compound & case & functional & remark & initial-state chemical shift of the O 1s binding energy from its mean in the defect-free film [eV] & ΔE$_B$(O 1s, initial state) with respect to the same site in the defect-free cell [eV] \\
\hline
amorphous In-Ga-Zn oxide (In:Ga:Zn = 2:3:1) & O atom (bonded to 2 Ga and 1 Zn; 3.62 Å from the defect) at an O vacancy (charge 0; the missing O was bonded to 3 In; nearest metals In at 1.8 Å, In at 2.0 Å, In at 2.5 Å, Zn at 3.4 Å and Ga at 3.5 Å) & r2SCAN meta-GGA & not checked against measurements; a learned potential made the glass; with the core hole its sign may differ & 0.10 & 0.09 \\
a-In-Zn-O (cation ratio In:Zn = 1:2) & O atom (bonded to 4 Zn; 3.14 Å from the defect) at an O vacancy (charge 0; the missing O was bonded to 1 In and 2 Zn; nearest metals Zn at 1.6 Å, Zn at 1.6 Å, In at 1.9 Å, Zn at 3.3 Å and Zn at 3.4 Å) & r2SCAN meta-GGA & not checked against measurements; a learned potential made the glass; with the core hole its sign may differ & 0.05 & 0.03 \\
amorphous indium gallium zinc oxide with an atomic ratio of In:Ga:Zn = 2:1:1 & O atom (bonded to 3 In and 1 Ga; 3.41 Å from the defect) at an O vacancy with one H 3.4 Å away (charge -1; as H on metal; the missing O was bonded to 3 In and 1 Zn; the metals nearest to the vacant site are Ga at 1.6 Å, In at 1.7 Å, In at 2.4 Å, Zn at 3.0 Å and In at 3.6 Å) & r2SCAN meta-GGA & not checked against measurements; a learned potential made the glass; metals trap two of the electrons, and in HSE06 such forms are almost never as stable as charge +1; without the cell's charged background, about 0.2 eV higher per unit of positive charge; with the core hole its sign may differ & -0.14 & 0.07 \\
amorphous indium gallium zinc oxide with an atomic ratio of In:Ga:Zn = 4:1:1 & O atom (bonded to 3 In; 2.83 Å from the defect) at an O vacancy holding one H (charge -1; as H on metal; the missing O was bonded to 4 In; nearest metals In at 1.9 Å, In at 1.9 Å, In at 2.2 Å, In at 2.7 Å and In at 3.9 Å) & r2SCAN meta-GGA & not checked against measurements; a learned potential made the glass; it may ionize in a larger cell; metals trap two of the electrons, and in HSE06 such forms are almost never as stable as charge +1; without the cell's charged background, about 0.2 eV higher per unit of positive charge; with the core hole its sign may differ & -0.64 & -0.12 \\
amorphous In-Ga-Zn oxide (In:Ga:Zn = 3:1:1) & O atom (bonded to 3 In and 1 Zn; 2.94 Å from the defect) at an O vacancy holding one H (charge -1; as H on metal; the missing O was bonded to 2 In and 2 Zn; nearest metals Zn at 1.9 Å, In at 2.2 Å, In at 2.3 Å, Zn at 2.3 Å and Zn at 3.0 Å) & r2SCAN meta-GGA & not checked against measurements; a learned potential made the glass; it may ionize in a larger cell; metals trap two of the electrons, and in HSE06 such forms are almost never as stable as charge +1; without the cell's charged background, about 0.2 eV higher per unit of positive charge; with the core hole its sign may differ & -0.26 & -0.07 \\
amorphous In-Zn oxide (In:Zn = 1:5) & O atom (bonded to 5 Zn; to 4 Zn without the defect; 3.93 Å from the defect) at interstitial H (charge +1; as a hydroxyl; nearest metals Zn at 2.2 Å, Zn at 2.3 Å, Zn at 2.4 Å, Zn at 2.5 Å and Zn at 2.6 Å) & r2SCAN meta-GGA & not checked against measurements; a learned potential made the glass; without the cell's charged background, about 0.2 eV higher per unit of positive charge; with the core hole its sign may differ & 0.13 & 0.32 \\
a-Ga-Zn-O (cation ratio Ga:Zn = 1:1) & O atom (bonded to 3 Ga; 3.16 Å from the defect) at an O vacancy (charge 0; the missing O was bonded to 1 Ga and 2 Zn; nearest metals Ga at 1.5 Å, Zn at 1.6 Å, Zn at 1.7 Å, Zn at 3.5 Å and Zn at 3.6 Å) & r2SCAN meta-GGA & not checked against measurements; a learned potential made the glass; with the core hole its sign may differ & 0.28 & -0.20 \\
a-Ga-Zn-O (cation ratio Ga:Zn = 1:2) & O atom (bonded to 4 Zn; 2.47 Å from the defect) at an O vacancy (charge +2; the missing O was bonded to 1 Ga and 2 Zn; nearest metals Zn at 2.0 Å, Ga at 2.0 Å, Zn at 2.2 Å, Ga at 3.2 Å and Zn at 3.2 Å) & r2SCAN meta-GGA & not checked against measurements; a learned potential made the glass; includes a lasting rearrangement of the glass; without the cell's charged background, about 0.2 eV higher per unit of positive charge; with the core hole its sign may differ & -0.69 & 0.11 \\
amorphous indium gallium zinc oxide with an atomic ratio of In:Ga:Zn = 5:1:3 & O atom (neighbours Ga at 1.88 Å (which has 3 O), In at 2.05 Å (5 O), In at 2.18 Å (6 O); 2.96 Å from the defect) at an O vacancy (charge 0; the missing O was bonded to 1 In, 1 Ga and 1 Zn; nearest metals Ga at 1.4 Å, Zn at 1.6 Å, In at 2.1 Å, Zn at 3.3 Å and Zn at 3.4 Å) & r2SCAN meta-GGA & not checked against measurements; a learned potential made the glass; with the core hole its sign may differ & -0.18 & -0.20 \\
amorphous indium gallium zinc oxide with an atomic ratio of In:Ga:Zn = 3:2:1 & O atom (bonded to 2 In and 1 Zn; to 3 In without the defect; 3.32 Å from the defect) at an O vacancy (charge 0; the missing O was bonded to 4 In; nearest metals In at 1.7 Å, In at 2.1 Å, In at 2.1 Å, In at 2.3 Å and Ga at 3.3 Å) & r2SCAN meta-GGA & not checked against measurements; a learned potential made the glass; with the core hole its sign may differ & -0.10 & 0.30 \\
a-In-Ga-O (cation ratio In:Ga = 2:1) & O atom (bonded to 2 In and 1 Ga; to 3 In and 1 Ga without the defect; 3.81 Å from the defect) at interstitial H (charge +1; as a hydroxyl; nearest metals Ga at 2.3 Å, In at 2.4 Å, Ga at 2.6 Å, In at 3.0 Å and In at 3.4 Å) & r2SCAN meta-GGA & not checked against measurements; a learned potential made the glass; without the cell's charged background, about 0.2 eV higher per unit of positive charge; with the core hole its sign may differ & 0.61 & 0.04 \\
amorphous indium gallium zinc oxide with an atomic ratio of In:Ga:Zn = 1:1:2 & O atom (bonded to 2 In, 1 Ga and 1 Zn; 2.63 Å from the defect) at an O vacancy holding two H (charge +2; as one H on metal and a hydroxyl; the missing O was bonded to 1 In, 1 Ga and 2 Zn; nearest metals Zn at 2.0 Å, Zn at 2.0 Å, In at 2.2 Å, Ga at 2.4 Å and Zn at 3.4 Å) & r2SCAN meta-GGA & not checked against measurements; a learned potential made the glass; without the cell's charged background, about 0.2 eV higher per unit of positive charge; with the core hole its sign may differ & 0.50 & 0.66 \\
amorphous indium gallium zinc oxide with an atomic ratio of In:Ga:Zn = 2:1:3 & O atom (neighbours Ga at 1.85 Å (which has 4 O), Zn at 2.06 Å (3 O), In at 2.12 Å (5 O), Zn at 2.16 Å (4 O); 2.47 Å from the defect) at an O vacancy (charge 0; the missing O was bonded to 1 Ga and 2 Zn; nearest metals Ga at 1.4 Å, Zn at 1.5 Å, Zn at 2.1 Å, Zn at 3.1 Å and In at 3.5 Å) & r2SCAN meta-GGA & not checked against measurements; a learned potential made the glass; with the core hole its sign may differ & 0.25 & 0.62 \\
amorphous indium gallium zinc oxide with an atomic ratio of In:Ga:Zn = 1:3:6 & O atom (bonded to 4 Zn; 2.61 Å from the defect) at interstitial H (charge -1; as a hydroxyl; nearest metals Zn at 2.2 Å, Zn at 2.4 Å, Ga at 2.4 Å, Zn at 2.7 Å and Zn at 2.8 Å) & r2SCAN meta-GGA & not checked against measurements; a learned potential made the glass; metals trap two of the electrons, and in HSE06 such forms are almost never as stable as charge +1; includes a lasting rearrangement of the glass; without the cell's charged background, about 0.2 eV higher per unit of positive charge; with the core hole its sign may differ & 0.03 & 0.03 \\
a-In-Ga-O (cation ratio In:Ga = 1:5) & O atom (bonded to 3 Ga; 3.84 Å from the defect) at an O vacancy holding one H (charge +1; as H on metal; the missing O was bonded to 1 In and 2 Ga; nearest metals Ga at 1.7 Å, In at 2.1 Å, Ga at 2.3 Å, Ga at 3.2 Å and Ga at 3.4 Å) & r2SCAN meta-GGA & not checked against measurements; a learned potential made the glass; without the cell's charged background, about 0.2 eV higher per unit of positive charge; with the core hole its sign may differ & 1.03 & 0.33 \\
amorphous indium gallium zinc oxide with an atomic ratio of In:Ga:Zn = 1:3:2 & O atom (bonded to 2 Ga and 2 Zn; to 1 Ga and 2 Zn without the defect; 3.21 Å from the defect) at an O vacancy (charge 0; the missing O was bonded to 2 Ga and 2 Zn; nearest metals Zn at 1.5 Å, Ga at 1.5 Å, Zn at 2.3 Å, Ga at 2.3 Å and Ga at 3.5 Å) & r2SCAN meta-GGA & not checked against measurements; a learned potential made the glass; with the core hole its sign may differ & 0.22 & -0.07 \\
amorphous indium gallium zinc oxide with an atomic ratio of In:Ga:Zn = 1:2:1 & O atom (bonded to 3 Ga and 1 Zn; 3.45 Å from the defect) at an O vacancy with one H 2.4 Å away (charge -1; as H on metal; the missing O was bonded to 3 Ga; the metals nearest to the vacant site are Ga at 1.4 Å, Zn at 2.0 Å, Ga at 2.3 Å, Zn at 3.0 Å and Ga at 3.2 Å) & r2SCAN meta-GGA & not checked against measurements; a learned potential made the glass; metals trap two of the electrons, and in HSE06 such forms are almost never as stable as charge +1; without the cell's charged background, about 0.2 eV higher per unit of positive charge; with the core hole its sign may differ & -0.12 & -0.07 \\
amorphous-phase Ga$_2$O$_3$ & O atom (bonded to 3 Ga; 2.62 Å from the defect) at an O vacancy holding two H (charge 0; as two H on metals; the missing O was bonded to 3 Ga; nearest metals Ga at 1.8 Å, Ga at 1.9 Å, Ga at 2.0 Å, Ga at 2.8 Å and Ga at 3.2 Å) & r2SCAN meta-GGA & not checked against measurements; a learned potential made the glass; with the core hole its sign may differ & -1.03 & -0.08 \\
amorphous Ga-Zn oxide (Ga:Zn = 5:1) & O atom (bonded to 3 Ga; 3.38 Å from the defect) at interstitial H (charge -1; as a hydroxyl; nearest metals Ga at 2.3 Å, Ga at 2.3 Å, Zn at 3.0 Å, Ga at 3.0 Å and Ga at 3.1 Å) & r2SCAN meta-GGA & not checked against measurements; a learned potential made the glass; the structure isn't a minimum in HSE06; metals trap two of the electrons; without the cell's charged background, about 0.2 eV higher per unit of positive charge; with the core hole its sign may differ & 0.11 & -0.55 \\
amorphous indium gallium zinc oxide with an atomic ratio of In:Ga:Zn = 2:1:2 & O atom (bonded to 1 In, 1 Ga and 1 Zn; 3.03 Å from the defect) at interstitial H (charge +1; as a hydroxyl; nearest metals Ga at 2.4 Å, Zn at 2.4 Å, Ga at 2.9 Å, Zn at 3.0 Å and In at 3.3 Å) & r2SCAN meta-GGA & not checked against measurements; a learned potential made the glass; without the cell's charged background, about 0.2 eV higher per unit of positive charge; with the core hole its sign may differ & -0.45 & 0.07 \\
amorphous InGaZnO4 of low density (5.24 g/cm³) & O atom (bonded to 2 Ga and 1 Zn; 3.59 Å from the defect) at interstitial H (charge +1; as a hydroxyl; nearest metals Zn at 2.5 Å, In at 2.7 Å, Zn at 3.0 Å, Zn at 3.1 Å and Ga at 3.4 Å) & r2SCAN meta-GGA & not checked against measurements; a learned potential made the glass; includes a lasting rearrangement of the glass; without the cell's charged background, about 0.2 eV higher per unit of positive charge; with the core hole its sign may differ & -0.05 & -0.10 \\
a-In-Zn-O (cation ratio In:Zn = 5:1) & O atom (bonded to 3 In; 3.28 Å from the defect) at an O vacancy holding one H (charge +1; as H on metal; the missing O was bonded to 4 In; nearest metals In at 2.0 Å, In at 2.4 Å, In at 2.5 Å, In at 2.7 Å and Zn at 3.1 Å) & r2SCAN meta-GGA & not checked against measurements; a learned potential made the glass; without the cell's charged background, about 0.2 eV higher per unit of positive charge; with the core hole its sign may differ & -0.04 & -0.01 \\
a-In-Zn-O (cation ratio In:Zn = 1:1) & O atom (bonded to 1 In and 3 Zn; 2.77 Å from the defect) at interstitial H (charge -1; as H on metal; nearest metals In at 1.8 Å, In at 1.9 Å, Zn at 2.9 Å, Zn at 3.0 Å and Zn at 3.2 Å) & r2SCAN meta-GGA & not checked against measurements; a learned potential made the glass; usually not the lowest form at this charge; without the cell's charged background, about 0.2 eV higher per unit of positive charge; with the core hole its sign may differ & -0.10 & -0.24 \\
amorphous indium gallium zinc oxide with an atomic ratio of In:Ga:Zn = 5:1:6 & O atom (bonded to 2 In and 2 Zn; 3.07 Å from the defect) at an O vacancy holding two H (charge 0; as two H on metals; the missing O was bonded to 4 Zn; nearest metals Zn at 1.9 Å, Zn at 1.9 Å, Zn at 1.9 Å, Zn at 2.2 Å and Ga at 3.5 Å) & r2SCAN meta-GGA & not checked against measurements; a learned potential made the glass; with the core hole its sign may differ & 0.07 & -0.07 \\
amorphous In-Zn oxide (In:Zn = 2:1) & O atom (bonded to 2 In and 1 Zn; to 3 In and 1 Zn without the defect; 3.12 Å from the defect) at interstitial H (charge +1; as a hydroxyl; nearest metals In at 2.5 Å, In at 2.6 Å, Zn at 2.7 Å, In at 2.8 Å and Zn at 2.9 Å) & r2SCAN meta-GGA & not checked against measurements; a learned potential made the glass; without the cell's charged background, about 0.2 eV higher per unit of positive charge; with the core hole its sign may differ & -0.23 & -0.04 \\
amorphous Ga-Zn oxide (Ga:Zn = 2:1) & O atom (bonded to 3 Ga; 4.00 Å from the defect) at an O vacancy holding two H (charge 0; as two H on metals; the missing O was bonded to 2 Ga and 1 Zn; nearest metals Ga at 1.7 Å, Zn at 1.8 Å, Ga at 2.1 Å, Ga at 3.0 Å and Ga at 3.3 Å) & r2SCAN meta-GGA & not checked against measurements; a learned potential made the glass; with the core hole its sign may differ & 0.06 & 0.09 \\
amorphous In-Ga oxide (In:Ga = 1:1) & O atom (bonded to 2 In and 1 Ga; 2.58 Å from the defect) at interstitial H (charge -1; as a hydroxyl; nearest metals Ga at 2.3 Å, Ga at 2.5 Å, In at 2.6 Å, Ga at 2.6 Å and In at 2.9 Å) & r2SCAN meta-GGA & not checked against measurements; a learned potential made the glass; metals trap two of the electrons, and in HSE06 such forms are almost never as stable as charge +1; includes a lasting rearrangement of the glass; without the cell's charged background, about 0.2 eV higher per unit of positive charge; with the core hole its sign may differ & -0.07 & -0.61 \\
amorphous Ga-Zn oxide (Ga:Zn = 1:5) & O atom (bonded to 1 Ga and 3 Zn; 3.68 Å from the defect) at interstitial H (charge +1; as a hydroxyl; nearest metals Zn at 2.4 Å, Zn at 2.5 Å, Zn at 2.5 Å, Zn at 2.6 Å and Zn at 2.8 Å) & r2SCAN meta-GGA & not checked against measurements; a learned potential made the glass; includes a lasting rearrangement of the glass; without the cell's charged background, about 0.2 eV higher per unit of positive charge; with the core hole its sign may differ & -0.11 & -0.06 \\
amorphous indium gallium zinc oxide with an atomic ratio of In:Ga:Zn = 1:1:4 & O atom (bonded to 4 Zn; 3.53 Å from the defect) at interstitial H (charge -1; as a hydroxyl; nearest metals Zn at 2.3 Å, Zn at 2.5 Å, Zn at 2.5 Å, Zn at 2.6 Å and Ga at 2.9 Å) & r2SCAN meta-GGA & not checked against measurements; a learned potential made the glass; it may ionize in a larger cell; metals trap two of the electrons, and in HSE06 such forms are almost never as stable as charge +1; includes a lasting rearrangement of the glass; without the cell's charged background, about 0.2 eV higher per unit of positive charge; with the core hole its sign may differ & 0.08 & 0.17 \\
a-In-Ga-O (cation ratio In:Ga = 3:1) & O atom (bonded to 4 In; 3.27 Å from the defect) at an O vacancy holding one H (charge -1; as H on metal; the missing O was bonded to 4 In; nearest metals In at 1.7 Å, In at 2.3 Å, In at 2.4 Å, In at 2.7 Å and In at 3.2 Å) & r2SCAN meta-GGA & not checked against measurements; a learned potential made the glass; it may ionize in a larger cell; metals trap two of the electrons, and in HSE06 such forms are almost never as stable as charge +1; without the cell's charged background, about 0.2 eV higher per unit of positive charge; with the core hole its sign may differ & -0.20 & -0.01 \\
a-In-Zn-O (cation ratio In:Zn = 1:3) & O atom (bonded to 1 In and 3 Zn; 3.20 Å from the defect) at an O vacancy (charge 0; the missing O was bonded to 1 In and 3 Zn; nearest metals Zn at 1.8 Å, Zn at 1.9 Å, In at 2.2 Å, Zn at 2.8 Å and Zn at 3.4 Å) & r2SCAN meta-GGA & not checked against measurements; a learned potential made the glass; with the core hole its sign may differ & 0.39 & 0.14 \\
amorphous In-Ga-Zn oxide (In:Ga:Zn = 10:1:1) & O atom (bonded to 4 In; 3.55 Å from the defect) at an O vacancy holding two H (charge 0; as two H on metals; the missing O was bonded to 2 In and 1 Ga; nearest metals In at 1.8 Å, In at 2.1 Å, Ga at 2.9 Å, In at 3.2 Å and In at 3.5 Å) & r2SCAN meta-GGA & not checked against measurements; a learned potential made the glass; with the core hole its sign may differ & 0.17 & 0.18 \\